[PBEsol (partly with r²SCAN force constants) + T-matrix and Boltzmann transport] zinc-blende silicon carbide, nitrogen atom occupying a carbon lattice site, charge state +1, free-carrier scattering neglected, defect concentration 1 × 10²⁰ cm⁻³ (remark: the same calculation in r2SCAN missed its lab check on dopants that give free carriers; the change in the bonds probably reaches beyond the atoms calculated): mean rate of pure mass-difference scattering of phonons by defects at 2 THz = 0.00038 ns⁻¹, mean rate of pure mass-difference scattering of phonons by defects at 3 THz = 0.0020 ns⁻¹, mean rate of pure mass-difference scattering of phonons by defects at 4 THz = 0.0068 ns⁻¹, mean rate of pure mass-difference scattering of phonons by defects at 6 THz = 0.043 ns⁻¹, mean rate of pure mass-difference scattering of phonons by defects at 8 THz = 0.20 ns⁻¹, mean rate of pure mass-difference scattering of phonons by defects at 12 THz = 0.18 ns⁻¹